With DFT (r2SCAN), we obtain for an O atom (bonded to 2 In and 3 Zn; to 1 In and 3 Zn without the defect; 3.62 Å from the defect) at an O vacancy holding two H (charge +2; as one H on metal and a hydroxyl; the missing O was bonded to 2 In and 2 Zn; nearest metals Zn at 1.9 Å, In at 2.4 Å, Zn at 2.7 Å, In at 2.7 Å and Zn at 3.1 Å) in amorphous In-Zn-O with In:Zn = 1:2 (remark: such values missed their lab check; a learned potential made the glass) a ¹⁷O quadrupole coupling constant (C_Q) of 3.45 MHz and a quadrupolar asymmetry of 0.61. With CCSD(T)//ωB97X-D3(BJ), we obtain for gaseous BPhCl2 (name: dichloro(phenyl)borane) (remark: not checked against measurements) a vertical IE of 9.65 eV, an AIE of 9.36 eV, a vertical electron affinity (VEA) of 0.45 eV, an EA_adiab of 0.71 eV and a VDE of the anion of 0.81 eV. With HSE06 ΔSCF on r²SCAN+rVV10 geometries, we obtain for a P atom (bonded to 3 O and C) of intact adsorbed BuPO3H2 on hydroxylated monoclinic ZrO2(-111), with 4.5 bridging OH per nm² (coverage 0.75 per nm²) (remark: not checked against measurements; at best metastable, as a reacted form is lower) a core-level P 2p3/2 binding-energy shift (relative to P bonded to 3 O and C in gaseous BuPO3H2) of -1.02 eV. Calculations on an O atom (neighbours Ga at 1.87 Å (which has 4 O), In at 2.18 Å (5 O), In at 2.26 Å (3 O), In at 2.34 Å (6 O); 2.45 Å from the defect) at an O vacancy (charge 0; the missing O was bonded to 2 In and 1 Ga; nearest metals In at 1.4 Å, Ga at 1.8 Å, In at 2.9 Å, In at 3.3 Å and Zn at 3.5 Å) in a-In–Ga–Zn–O with cation ratio In:Ga:Zn = 3:1:1 with HSE06 on r²SCAN geometries (remark: such values missed their lab check; a learned potential made the glass; includes a lasting rearrangement of the glass) yield a ¹⁷O quadrupole coupling constant (C_Q) of 2.75 MHz and a quadrupolar asymmetry of 0.66. Calculations on a pair made of a Si-on-Hf substitution and a Mg-on-Hf substitution (SiHf–MgHf) in ferroelectric orthorhombic hafnium(IV) oxide (charge -1, spin 1/2, about C1 symmetry, nucleus: Hf with 7 O at 2.09 to 2.22 Å, 3.58 Å from the atom with the most spin) with DD-PBE0 on HSE06 geometries (remark: this charge is never the stable one; the electron may be partly the host's own) yield a spin-up minus spin-down electron count in the atom's Voronoi cell of 0.000 electrons. With optB88-vdW//rev-vdW-DF2, we obtain for the surface reaction N(CH3)2(a) → CH3NCH2(a) + H(a) on the Si termination of NbSi2(10-12) in the presence of 13.7 preadsorbed Si atoms per nm² (supercell area of 1.53 nm²) (remark: the same calculation in rev-vdW-DF2 missed its lab check on clean surfaces' barriers; the surface itself rearranges; the layer rearranges into a higher form than its reference, and a lower one may exist; the layer has a lower arrangement that the search missed) an activation barrier relative to the adsorbed reactant of 1.16 eV. Calculations on random substitution of cobalt by silicon in dicobalt silicide (space group Pnma, no. 62) (orientational average without atomic motion, starting from ferromagnetic order, defects on 9% of cobalt positions or 6.2 out of 100 sites in the crystal) with PBEsol + Kubo-Greenwood (remark: may be somewhat high, as the method gives the perfect crystal a resistivity too; the host has few or slow carriers, so it may be off severalfold; any ferromagnetism of this host is weak, and may not be real) yield a residual resistivity ρ_↑ of the spin channel parallel to the initial magnetic moments of 320 μΩ·cm and a spin-down residual resistivity (spin antiparallel to the initial moments) of 450 μΩ·cm. Calculations on a single In adatom on uncoated ZrN(100) with r²SCAN+rVV10 (remark: the program warned about an electronic state) yield a nearest-neighbor N distance at the saddle point of the minimum-barrier hop of 2.89 Å, a Δz from the clean surface's topmost atom, at the saddle point of the hop with the lowest activation energy of 2.37 Å, a net atomic charge from Bader analysis at the saddle of the easiest hop of -0.23 e and an absolute Hirshfeld spin moment of the adatom at the saddle point of the easiest hop of 0.00 μB. Calculations on a pair made of a Zn-on-Ga substitution and a Mn-on-Ga substitution (ZnGa–MnGa) in α-gallium mononitride (charge -1, spin 2, about Cs symmetry, nucleus: Mn with 4 N at 1.89 to 2.01 Å, part of the defect and with the most spin) with DD-PBE0 on HSE06 geometries (remark: not checked against measurements; the sign means little, as η is near 1) yield a C_Q(⁵⁵Mn) of 43.2 MHz. Calculations on an In atom (neighbours O at 2.08, 2.14, 2.19, 2.22, 2.22 and 2.23 Å; nearest metal In at 3.15 Å; 2.58 Å from the defect) at interstitial H (charge +1; as a hydroxyl; nearest metals In at 2.6 Å, In at 2.6 Å, In at 2.6 Å, In at 2.8 Å and In at 3.2 Å) in amorphous In-Ga-O with In:Ga = 3:1 with LAK on r²SCAN geometries (remark: such values missed their lab check, which had only other elements; a learned potential made the glass; includes a lasting rearrangement of the glass) yield a QCC C_Q for In-115 of -116 MHz and a quadrupolar asymmetry of 0.87. With HSE06 on r²SCAN geometries, we obtain for Al-doped InSb (F-43m, 4.5×10²⁰ cm⁻³, 3.12% of In sites substituted) (non-SOC calculation, ordered array of charge-neutral dopants, undoped r2SCAN+rVV10 cell parameters) (remark: this method missed its lab check) a calculated bandgap shift upon doping, measured between the host-like band edges of 0.020 eV. With HSE06-D3//r²SCAN+rVV10, we obtain for F2 on fluorinated anatase-phase TiO2(101) with terminal and bridging F densities of 5.2 and 5.2 nm⁻² (coverage 0.86 × 10¹⁴ cm⁻², molecular state) (remark: not checked against measurements; at best metastable, as a reacted form is lower in r2SCAN+rVV10) an adsorption energy (negative if bound) of -0.07 eV. With PBEsol on rescaled r²SCAN geometries, we obtain for a freestanding 0.64 nm thick membrane with (111) surface orientation, made of tantalum(IV) carbide (space group Fm-3m, no. 225) (5-atomic-layer slab, Ta termination on both surfaces, 300 K, current ∥ [1-21]) (remark: not checked against measurements) a ballistic conductance per unit width G/W of 8.14 G₀/nm, a ballistic conductance per unit area of 0.984 ×10¹⁵ S/m², a ballistic conductance per unit area normalised by its bulk value of 0.882 and a conductivity relative to bulk at the same constant relaxation time of 0.392. With PBEsol on r²SCAN geometries, we obtain for interstitial Rh in amorphous Ti37Al27C36 (initially placed in the largest voids and relaxed, averaged over sites) (remark: the same calculation in r2SCAN missed its lab check; a learned potential made the glass; other atoms move most in some hops; some hops don't start from their lowest state; single hops understate the barrier to diffusion) a saddle-point solution energy of the lowest-barrier hop vs. bulk Rh of -0.59 eV. With hybrid DFT (HSE06), we obtain for a Ta-on-Ga substitution (TaGa) in cubic gallium monophosphide (overall spin moment 2 μB when the defect charge is 0, 1 μB when it is -1) (remark: the spin is unsure; such energies were too low in their lab check) a vertical absorption energy for exciting an electron from the defect at charge -1 to the conduction band of 0.15 eV and an E_em for hole capture at q = -1 (vertical, if radiative) of 2.11 eV. With LAK on r²SCAN geometries, we obtain for an O atom (bonded to 4 In at 2.12 to 2.25 Å) in amorphous In-Zn oxide (In:Zn = 2:1) (defect-free, quenched sample 8) (remark: such values missed their lab check; a learned potential made the glass) a ¹⁷O quadrupole coupling constant (C_Q) of -2.65 MHz. Calculations on an O atom (in C5H13InNO; bonded to H and In, and to Zn of the surface; accepting an H bond from O) of the adsorbed product of the step O-InMe(dmp)* + H2O → O-In(OH)(dmp)* + CH4 (earlier: InMe2(dmp) binds at O-H and loses Me as CH4; dmp = 3-dimethylaminopropyl) on hydroxylated wurtzite ZnO(0001), with 5.6 bridging OH per nm² (coverage 0.92 per nm²) with r²SCAN+rVV10 (remark: the slab has an unscreened polarization field; the product may have lower forms) yield a d_O-H of 0.97 Å, a d_O-In of 2.29 Å, an O(adsorbate)-Zn(surface) bond distance of 2.02 Å, a H···acceptor distance of the hydrogen bond accepted from O of 2.25 Å and a vertical distance above the highest heavy atom of the adsorbate-free surface of 0.6 Å. With rev-vdW-DF2//r²SCAN+rVV10, we obtain for the reaction H(surface) + 1/2 F2(g) → F(surface) + 1/2 H2(g) on (2×1)-reconstructed Ge(100) with one H on every dimer atom after H→F exchange of 3.1 per nm² (1.28 nm² supercell) (remark: r2SCAN+rVV10 missed its lab check on metals) a mean ΔE_rxn from zero up to this coverage of -3.08 eV. Calculations on Mo((CH3)3CN)2Cl2(ads) → Mo((CH3)3CN)2Cl(ads) + Cl(ads) on the Mo(110) surface precovered with 11.4 H atoms per nm² (supercell area of 1.75 nm²) with rev-vdW-DF2 (remark: this method missed its lab check on clean surfaces' barriers; the barrier may be too high, as the path starts above the reactants' lowest state) yield an activation barrier relative to the adsorbed reactant of 0.56 eV and a transition-state level on the energy profile, with the gas-phase reactant as zero of -3.67 eV. Calculations on the gas-phase dissociation SbH(NEtMe)2 → SbH(NEtMe) + NEtMe with CCSD(T)//ωB97X-D3(BJ) (remark: not checked against measurements) yield an energy required to break the bond at T = 0 K of 2.23 eV. Calculations on the gas-phase formation of SiHI2OC(CH3)(O) and H2 from SiH2I2 and CH3C(O)OH by protonolysis with ωB97M-V//ωB97X-D3(BJ) (remark: this method missed its lab check on activation energies) yield an activation enthalpy ΔH‡ at 298 K for the singlet pathway from isolated reactants of 75.5 kJ mol⁻¹. Calculations on a bilayer of H-WSTe (S-W-Te from the bottom) midway between AbA BcB and AbA CaC stacking (stacking notation starts at the bottom, capitals mark anions) with rev-vdW-DF2 (remark: not checked against measurements; rough, as the gap is nearly or fully closed; sensitive to the choice of valence shells) yield an energy measured from that of the AbA BcB registry of 26.36 meV per unit cell and an interlayer spacing d (between the facing atomic planes) of 3.357 Å. Calculations on a surface Pd atom (bonded to 9 Pd, and to N of the adsorbate; 0.1 Å above the adsorbate-free surface's top heavy atom; one of 2 alike) beside the adsorbed product of the step NH3 → NH2* + H* (NH3 dissociates at a bond to H) on pristine palladium (111) substrate (adsorption density 0.95 nm⁻²) with r²SCAN+rVV10 (remark: the product may have lower forms) yield a shortest Pd-Pd bond distance of 2.75 Å, a longest Pd–Pd bond of 2.84 Å and a r(Pd_surf–N_ads) of 2.05 Å. Calculations on an O atom (bonded to 3 In and 1 Ga; 2.27 Å from the defect) at an O vacancy holding one H (charge -1; as H on metal; the missing O was bonded to 4 In; nearest metals In at 2.0 Å, In at 2.2 Å, In at 2.4 Å, In at 2.6 Å and Ga at 3.4 Å) in amorphous In-Ga-O with In:Ga = 2:1 with LAK on r²SCAN geometries (remark: such values missed their lab check; a learned potential made the glass; it may ionize in a larger cell; metals trap two of the electrons, and in HSE06 such forms are almost never as stable as charge +1; includes a lasting rearrangement of the glass) yield a ¹⁷O quadrupole coupling constant (C_Q) of 2.46 MHz.